Calculated properties

Task: estimate the rev-vdW-DF2 result for the reaction SiHI3* → SiHI2* + I* on Si-terminated TaSi2(10-12).
Answer: length of the breaking Si-I bond in the transition state 2.68 Å, absolute value of the transition-state imaginary frequency, frozen slab 42 cm^-1, net adsorbate charge at the transition state from Bader analysis -0.18 e and ZPE difference between transition state and initial state 0.00 eV